r²SCAN+rVV10 run on CuYSrSeTe2 (Cmcm, no. 63), point defect Ni_Cu, 1/6 substitution finished: total spin moment m_s of the cell = 1 μ_B, highest spin moment of any atom = 0.881 μ_B
DFT (LDA) run on Tl2SiSe3 (P-1, no. 2), point defect I_Se (site 3 of 3), with 5.56% iodine finished: total spin moment m_s of the cell = 1 μ_B, highest spin moment of any atom = 0.418 μ_B
r²SCAN+rVV10 run on Zn2SiO4 (I-42d), Cr substituting for Si, 1 in 4 finished: total spin moment m_s of the cell = 2 μ_B, highest spin moment of any atom = 1.612 μ_B
DFT-r2SCAN run on CuKSe (P63/mmc, no. 194), point defect P_Se, 1/8 substitution (remark: doubtful) finished: total spin moment m_s of the cell = 0.393 μ_B, highest spin moment of any atom = 0.036 μ_B
DFT-r2SCAN run on In2Mg3O6 (R3m, no. 160), point defect Pb_In (5-fold site), 1/6 substitution (remark: doubtful: the moment doesn't fit the electron count, so bands are partly filled on this k-mesh) finished: total spin moment m_s of the cell = 0.875 μ_B, highest spin moment of any atom = 0.170 μ_B
HLE17 run on Al2Sr3O6 (I4/mmm, no. 139), point defect P_O (next to 2 Al), 1/24 substitution finished: total spin moment m_s of the cell = 1 μ_B, highest spin moment of any atom = 0.428 μ_B
SOGGA run on HfNb3O6 (R-3), Lu substituting for Hf, 1 in 4 (remark: doubtful: the moment doesn't fit the electron count, so bands are partly filled on this k-mesh) finished: total spin moment m_s of the cell = 0.710 μ_B, highest spin moment of any atom = 0.065 μ_B
r²SCAN+rVV10 run on Sr2NaKBr6 (R3, no. 146), point defect V_Br^{0} (site 2 of 2), 30 atoms/cell finished: total spin moment m_s of the cell = 1 μ_B, highest spin moment of any atom = 0.059 μ_B